PET-OMat-S (machine-learned potential) gives bismuth substituting for germanium (Bi$_\text{Ge}$) in Ag$_2$CdGeS$_4$ in Pmn2$_1$ (on 1 of 4 sublattice sites) a substitution energy E$_{sub}$ of 1.28 eV.
r2SCAN meta-GGA gives a neutral phosphorus vacancy (V$_\text{P}$) in cristobalite-type NOP in I2$_1$2$_1$2$_1$ (48-atom simulation cell) a net spin magnetic moment per cell of 1 Bohr magnetons and a highest spin magnetic moment among all atomic sites of 0.245 Bohr magnetons.
r²SCAN+SOC gives tin substituting for aluminum (Sn$_\text{Al}$) in Al$_2$O$_9$Sr$_3$Zr in P$\bar{3}$m1 (on 1 of 4 sublattice sites) an electronic DOS in a window of about ±0.4 eV centered on the Fermi energy of 0.500 states/eV per atom.
DFT (PBEsol) gives CdMgSeTe in Cc a ΔE$_f$ of -0.74 eV per atom.
DFT-LDA predicts that selenium substituting for oxygen (Se$_\text{O}$) (site 1 of 2) in ramsdellite-type O$_2$Ti (on 1 of 16 sublattice sites) (remark: doubtful: it includes the strain energy of another functional's geometry) has a substitution energy E$_{sub}$ of 5.12 eV.
HSE06 hybrid DFT gives a (110)-oriented Al$_7$Ti$_3$ surface in C2/m (d$_{slab}$ = 15.0 Å) (remark: doubtful: it includes the strain energy of another functional's geometry) a surface energy per unit area of 1.83 J m⁻².
TM gives NbO$_{12}$Sc$_6$ in R$\bar{3}$ an electronic DOS in a window of about ±0.4 eV centered on the Fermi energy of 0.598 states/eV per atom.
DSH predicts that a neutral indium vacancy (V$_\text{In}$) (site 1 of 2) in Ga$_2$In$_2$S$_3$Te in P3m1 (32-atom simulation cell) (remark: doubtful) has a net spin magnetic moment per cell of 1 Bohr magnetons.
r2SCAN meta-GGA predicts that phosphorus substituting for arsenic (P$_\text{As}$) in AsBaGaRh$_2$ in I4mm (on 1 of 5 sublattice sites) has a lattice parameter a of 4.179 Å, a length of lattice vector c of 12.15 Å, a ⟨d⟩ from the doped site to its 4 NNs of 2.302 Å and a change in average atomic volume of -0.633 %.
r2SCAN meta-GGA predicts that Se substituting for S in BaCuAsS4 in I-4 (6.25% Se) has a lattice parameter a of 6.904 Å, a length of lattice vector c of 8.013 Å, a ⟨d⟩ from the doped site to its 2 NNs of 2.381 Å and a change in average atomic volume of 0.885 %.
OFR2 gives AsLaRu$_2$Si in I4mm (remark: doubtful: it includes the strain energy of another functional's geometry) a ΔE$_f$ of -0.88 eV per atom.
DFT (PBEsol) predicts that a (010)-oriented GaN$_6$Sc$_5$ surface in C2/m (d$_{slab}$ = 14.1 Å) has an ionization potential (IP) of 3.48 eV.
HSE06 hybrid DFT predicts that a (010)-oriented Bi$_2$NaNbO$_6$ surface in P2$_1$/c (d$_{slab}$ = 6.0 Å) has a calculated E$_{gap}$ of 3.99 eV.
mBEEF gives a (010)-oriented IrRhW surface in P2$_1$/m (d$_{slab}$ = 8.7 Å) an electronic DOS in a window of about ±0.2 eV centered on the Fermi energy of 1.088 states/eV per atom.
r2SCAN meta-GGA predicts that the (110) facet of tetragonal NbRu$_{2}$RhAl$_{2}$ in P4mm (8.6 Å film) has a mean nearest-neighbour distance of 2.562 Å, a z$_{max}$ − z$_{min}$ of the slab's atomic positions of 6.814 Å and a shortest interatomic distance of 2.487 Å.
HSE06 hybrid DFT predicts that bismuth substituting for sulfur (Bi$_\text{S}$) (next to 2 Cu and 2 Ge) in Cu$_2$GeS$_3$ in Imm2 (on 1 of 15 sublattice sites) has an electronic DOS in a window of about ±0.4 eV centered on the Fermi energy of 0.101 states/eV per atom.